1. bare WC(0001), ending in W, ordered monolayer of the phosphonic acid C4H11O3P (R-PO(OH)2 → RPO3H* + ½ H2, R = butyl), 4.55 molecules per nm², 1 per cell: optB88-vdW on rev-vdW-DF2 geometries (remark: this kind of calculation missed its lab check; such changes were mostly too negative; noisy by about 0.05 eV) change in work function on coating -2.89 eV
2. the reaction Si3H8* → SiH3SiH2* + SiH3* on Si-terminated tetragonal MoSi2(112) precovered with 8.1 Cl per nm², 1.24 nm² cell: harmonic transition-state theory on r²SCAN+rVV10//rev-vdW-DF2 (remark: the same calculation in rev-vdW-DF2 missed its lab check on clean surfaces' barriers; the surface itself rearranges; the layer has a lower arrangement that the search missed; the layer rearranges into a higher form than its reference, and a lower one may exist; may include a further rebuilding of the surface; DFT didn't follow the whole path) log10 of the forward rate constant in s⁻¹ (200 °C) -19.2, log10 of the forward rate constant in s⁻¹ (300 °C) -13.8, log10 of the forward rate constant in s⁻¹ (400 °C) -10.0
3. bare Co(0001) surface, ordered monolayer of the thiol C11H25NS (R-SH → RS* + ½ H2, R = 11-aminoundecyl), 3.81 molecules per nm², 1 per cell: BEEF-vdW on rev-vdW-DF2 geometries (remark: this kind of calculation missed its lab check; such changes were mostly too negative) change in work function on coating -1.88 eV
4. reaction Mo((CH3)3CN)2(N(CH3)2)2* → Mo((CH3)3CN)2(CH3NCH2)(N(CH3)2)* + H* on Mo(110) precovered with 2.3 (CH3)3CN per nm², 1.75 nm² cell: harmonic transition-state theory on RPBE//rev-vdW-DF2 (remark: may be too fast, as any rise to the separated fragments isn't counted; the reactant is unbound in this method, so this means little) log10 of the forward rate constant in s⁻¹ (200 °C) 3.1, log10 of the forward rate constant in s⁻¹ (300 °C) 4.8, log10 of the forward rate constant in s⁻¹ (400 °C) 5.9
5. LaF3(0001), ligand transfer F* + Al(CH3)2(OCH3) → OCH3* + AlF(CH3)2, which hands OCH3 to a top La atom (originally bonded to 9 F), 1.33 nm² cell: HSE06-D3(BJ)//r²SCAN+rVV10 (remark: not checked against measurements; other bonds change too) reaction energy (from the separated reactants to the separated products) -0.08 eV, reaction energy (from the separated reactants to the adsorbed products, before desorption) -2.11 eV, desorption energy of the gaseous product 2.03 eV
6. C<sub>2</sub>H<sub>6</sub> on clean β-Si<sub>3</sub>N<sub>4</sub>(0001), coverage 0.67 per nm², intact: r²SCAN+rVV10 (remark: not checked against measurements; the surface is metastable, as it has a lower form; at best metastable, as a reacted form is lower in r2SCAN+rVV10) adsorption energy (negative if bound) -0.57 eV
7. GaN(0001), with three Cl for every four top Ga atoms, etch step *GaCl + *N + HF(g) + H2O(g) → *GaCl-F + *N-H + H2O(g), where F is shared with Ga and Ga (HF splitting its H-F bond over GaCl and N, with H2O as the proton's relay), at a site where one N atom starts bonded to Ga at 1.93, Ga at 1.94, Ga at 1.95, Ga at 1.98 Å, 1.05 nm² cell: HSE06-D3(BJ)//r²SCAN+rVV10 (remark: not checked against measurements; a higher saddle may lie on the way; other bonds change too; the polar slab has an unscreened field; the product isn't quite the equation's; the saddle covers only a later part of the step; the saddle covers only part of the step) reverse barrier (from the adsorbed products) 0.88 eV
8. a 3-atom Mn cluster on a free monolayer of MoS2, with one top S in 16 missing, unreacted with the surface: DFT (PBEsol) (remark: the same calculation in r2SCAN+rVV10 missed its lab check; rests on an intact structure that is metastable against reacting with the surface; the flat form isn't level) energy of the heaped or upright form less the flat-lying form 0.58 eV
9. monoclinic HfO<sub>2</sub> (P2<sub>1</sub>/c), silicon–niobium complex (Si<sub>Hf</sub>–Nb<sub>Hf</sub>), in its lowest form at each charge: HSE06 hybrid DFT (remark: not checked against measurements) relaxation volume (charge 0) -1.6 Å³
10. C (Fd-3m), interstitial Fe, charge -1, 1 unpaired electron: HSE06 (partly with r²SCAN force constants) + T-matrix (remark: not checked against measurements; leaves out scattering by the defect's spin or reorientation; rough, as its spin state depends on the k-points) lowest resonant phonon-scattering frequency (sharp or broad, from the scattering phase shifts) 4.1 THz
11. amorphous In-Ga-Zn-O (In:Ga:Zn = 3:1:2), O atom (neighbours Zn at 1.95 Å (which has 4 O), Zn at 2.14 Å (4 O), In at 2.16 Å (5 O), In at 2.25 Å (5 O); 2.63 Å from the defect) at an O vacancy (charge 0; the missing O was bonded to 1 In and 3 Zn; nearest metals In at 1.7 Å, Zn at 2.0 Å, Zn at 2.3 Å, Zn at 2.5 Å and Zn at 3.4 Å), 1 eV broadening, energy scale calibrated to ZnO's measured peak: r²SCAN with half a core hole (remark: not checked against measurements; a learned potential made the glass; it may ionize in a larger cell) peak cross-section of the O K-edge absorption (1st of 4 peaks) 1.04 Mb, peak cross-section of the O K-edge absorption (2nd of 4 peaks) 0.90 Mb, peak cross-section of the O K-edge absorption (3rd of 4 peaks) 0.73 Mb, peak cross-section of the O K-edge absorption (4th of 4 peaks) 0.49 Mb
12. alpha-quartz SiO<sub>2</sub> (P3<sub>2</sub>21), magnesium–boron complex (Mg<sub>Si</sub>–B<sub>Si</sub>), charge -1, atom: Mg with 4 O at 1.83 to 2.03 Å, part of the defect: PBEsol ΔSCF on r²SCAN geometries (remark: such values missed their lab check, which had only other elements; the frozen core may make Mg's shifts 10 to 20% too large) core-level Mg 2p binding-energy shift (relative to Mg on Si's site at charge -2) 2.65 eV
13. amorphous In-Ga-Zn-O (In:Ga:Zn = 1:4:1), O atom (bonded to 1 In, 1 Ga and 1 Zn at 1.81 to 2.08 Å), defect-free, quenched sample 4: r2SCAN meta-GGA (remark: such values missed their lab check; a learned potential made the glass) quadrupole coupling C_Q of ¹⁷O 5.16 MHz, field-gradient asymmetry η 0.30
14. Ti2AlC (P63/mmc), Au on Al's site: r2SCAN meta-GGA (remark: not checked against measurements) solution energy (against bulk Au and bulk Al) 0.35 eV
15. polar orthorhombic (Pca21) HfO<sub>2</sub> with Y on 12.5% of the cation sites and W on 6.25% of the cation sites, stress-free, one quasi-random Hf26Y4W2O64 cell, uniform polarization reversal with the polar and spacer layers swapping roles: r2SCAN meta-GGA (remark: the same calculation in r2SCAN+rVV10 missed its lab check; another path to the same state is lower; real films switch at far lower fields) intrinsic coercive field from the path's steepest slope (forward) 13.4 MV/cm, intrinsic coercive field from the path's steepest slope (backward) 9.9 MV/cm
16. gaseous CF2ClCF2Cl, name: 1,2-dichlorotetrafluoroethane: binary-encounter-Bethe (BEB) theory on G0W0 levels//ωB97X-D3(BJ) (remark: not checked against measurements) electron energy at the peak of the ionization cross section 96 eV
17. clean In<sub>0.5</sub>Ga<sub>0.5</sub>As(110), surface In atom (bonded to 3 As, and to Cl of the adsorbate; 0.3 Å below the adsorbate-free surface's top heavy atom) beside reacted HCl (split into Cl (on In) and H (on As)), coverage 0.69 per nm²: HSE06 ΔSCF on r²SCAN+rVV10 geometries (remark: its lab check passed, but had no case like this; the alloy is an ordered stand-in; other products may be lower) core-level In 3d5/2 binding-energy shift (relative to the substrate's own line) -0.18 eV
18. a free-standing (210) film of 4 cation layers cut from brookite (Pbca) TiO2, indexed on a 9.2 × 5.4 × 5.1 Å cell, with 4 HF taken up on each face per 73 Å² cell: r²SCAN+rVV10 (remark: not checked against measurements) effective coordination number in cation layer 1 (counted from the surface, mean of both faces) 5.7, effective coordination number in cation layer 2 (counted from the surface, mean of both faces) 5.7
19. the gas-phase dissociative ionization e⁻ + Cr(CO)5(PH3) → Cr(CO)5 + PH3⁺ + 2 e⁻: ωB97M-V//ωB97X-D3(BJ) (remark: not checked against measurements) thermochemical threshold energy at 0 K 11.24 eV
20. sapphire (Al<sub>2</sub>O<sub>3</sub>), vacancy–germanium complex (V<sub>O</sub>–Ge<sub>Al</sub>), net spin 1 μB at charge 0 and 0 μB at charge -1: HISS (remark: such values missed their lab check) vertical emission energy if radiative (electron capture at charge 0) 1.29 eV, vertical photoionization energy (electron release from charge -1) 4.04 eV, vertical emission energy if radiative (hole capture at charge -1) 5.41 eV, vertical photoionization energy (hole release from charge 0) 8.16 eV
21. uncovered (111) face of CoSi<sub>2</sub> with a terminal silicon–cobalt–silicon trilayer, Zr atom (bonded to 3 N and C, and to 3 Co of the surface) of intact adsorbed ZrCp(NMe2)3, coverage 0.91 per nm²: r²SCAN ΔSCF on r²SCAN+rVV10 geometries (remark: its lab check passed, but had no case like this; partly dissociated, with a bond stretched by over 18%; its calibration, in a metal, may not carry over; less sure for a transition metal in a compound) core-level Zr 3d5/2 binding energy (from the Fermi level, calibrated to one measured line) 180.53 eV
22. product complex of the gas-phase abstraction Ir(EtCp)(CO)2 + O → Ir(cyclo[C(CHCH3)CHCHCHCH])(CO)2 + OH, triplet: ωB97X-D3(BJ) entropy at 298 K and 1 bar relative to the separated reactants -103.5 J/(mol K), Ir-O distance (additional bond between the two reactants) 2.26 Å, Ir-O Mayer bond order (additional bond between the two reactants) 0.56, total Hirshfeld charge on the first reactant's atoms 0.43 e, net spin population on the first reactant's atoms 1.68
23. amorphous gallium-zinc oxide (1:5 Ga:Zn), metal with a share of the trapped electrons at an O vacancy holding one H (charge -1; with two electrons trapped on metals): r²SCAN ΔSCF (remark: not checked against measurements; a learned potential made the glass; some sites may ionize in a larger cell; most sites are probably less stable than at charge +1) scatter (1σ) of the core-level Ga 2p binding-energy shift (over 14 sites where that is Ga) 0.24 eV
24. partially F-terminated AlN(0001) (three F to every four top Al atoms), surface F atom (bonded to Al; accepting an H bond from S; level with the adsorbate-free surface's top heavy atom; one of 5 alike) beside intact adsorbed EtSH, coverage 1.00 per nm²: r²SCAN ΔSCF on r²SCAN+rVV10 geometries (remark: its lab check passed, but had no case like this; the slab has an unscreened polarization field; the slab's own field lowers the top's lines by roughly 0.55 eV against the substrate's; a bond of the surface opens) core-level F 1s binding energy (from the vacuum level of the adsorbate-free surface, calibrated to one measured line) 690.49 eV
25. amorphous In-Ga-Zn-O (In:Ga:Zn = 2:1:2), O atom (of a hydroxyl; neighbours Ga at 1.86 Å (which has 4 O), Zn at 2.00 Å (4 O); H at 0.975 Å; 0.97 Å from the defect) at interstitial H (charge +1; as a hydroxyl; nearest metals Ga at 2.4 Å, Zn at 2.4 Å, Ga at 2.9 Å, Zn at 3.0 Å and In at 3.3 Å): r²SCAN with a full core hole (remark: such values missed their lab check; a learned potential made the glass) shift of the onset of the O K-edge absorption (relative to the same atom without the defect) 2.32 eV, shift of the centroid of the O K-edge absorption (relative to the same atom without the defect) 1.50 eV
26. clean Ir(111) surface, band of the antisymmetric deformation of CH3 bonded to Si (6 modes per cell) at the reacting site before the step Cl* + SiMe3* → SiMe3Cl (earlier: SiMe3Cl dissociates at its bond to Cl), 1.0 nm² cell: rev-vdW-DF2 (remark: such values missed their lab check in r2SCAN+rVV10) harmonic wavenumber (intensity-weighted mean) 1389 cm-1
27. SiH<sub>2</sub>I<sub>2</sub>(ad) → SiH<sub>2</sub>I(ad) + I(ad) on RuSi(110) (CsCl prototype, Ru/Si-terminated) with CO precoverage 6.2 nm⁻², 0.97 nm² cell: optB88-vdW//rev-vdW-DF2 (remark: the same calculation in rev-vdW-DF2 missed its lab check on clean surfaces' barriers; the saddle has no imaginary mode on a rigid slab) reverse activation barrier from the separately adsorbed products 2.21 eV, energy of the transition state relative to the gas-phase reactant 0.27 eV
28. reaction Ru(dmbd)(CO)3* → Ru(dmbd)(CO)2* + CO* on Al-terminated RuAl(100) precovered with 6.2 CH3 per nm², 1.61 nm² cell, dmbd: 2,3-dimethylbutadiene: harmonic transition-state theory on RPBE//rev-vdW-DF2 (remark: the barrier may be too high, as the path starts above the reactants' lowest state; a lower path may have been missed; DFT didn't follow the whole path; may be too fast, as any rise to the separated fragments isn't counted) log10 of the reaction probability per collision from the gas (300 °C, if the layer doesn't block it) -37.1
29. InAlP2 (P-4m2), interstitial Ru: r2SCAN meta-GGA distance from the Ru atom to its nearest neighbour, P (charge +2) 2.54 Å, distance from the Ru atom to its nearest neighbour, Al (charge +1) 2.52 Å, distance from the Ru atom to its nearest neighbour, Al (charge 0) 2.47 Å, distance from the Ru atom to its nearest neighbour, P (charge -1) 2.38 Å, distance from the Ru atom to its nearest neighbour, P (charge -2) 2.48 Å
30. beta-SiC, silicon-site cobalt (Co<sub>Si</sub>), neutral, 1 unpaired electron: r2SCAN meta-GGA (remark: rough, as its spin state depends on the k-points; rough, as a distortion around the defect is nearly unstable) on-site force constant of Co (softest direction) 18.4 eV/Å², on-site force constant of Co (intermediate direction) 18.4 eV/Å², on-site force constant of Co (stiffest direction) 18.7 eV/Å²
31. amorphous In-Zn oxide (In:Zn = 1:2), O atom (bonded to 3 In and 1 Zn at 1.98 to 2.26 Å), defect-free, quenched sample 3: HSE06 on r²SCAN geometries (remark: such values missed their lab check; a learned potential made the glass) quadrupole coupling C_Q of ¹⁷O -2.61 MHz
32. TaN (P-6m2), iridium diffusion by exchange with a vacancy, on Ta's site, paired with a vacancy of Ta: r2SCAN meta-GGA Bader charge of Ir (at the transition state) 0.25 e, magnetic moment of Ir (at the transition state) 0 μB, relaxation volume (at the transition state) 0.0 Å³, shortest Ir-N distance (at the transition state) 2.16 Å, shortest Ir-Ta distance (at the transition state) 2.64 Å